Q: What does revPBE give for Na2LiNbO4 (P-6m2) (remark: doubtful)?
A: The N(E) within ~0.2 eV of E$_F$ is 0.403 states/eV per atom.

Task: estimate the PBEsol result for rhombohedral Fe$_2$Co$_4$InAl (R-3m) (+3.6% biaxial (0001) strain at constant perpendicular cell length).
Answer: largest atomic spin magnetic moment 2.793 μB, strain-induced change in total energy 40.49 meV atom⁻¹ and average in-plane stress (σ$_{xx}$ + σ$_{yy}$)/2 (tensile > 0) 14.02 GPa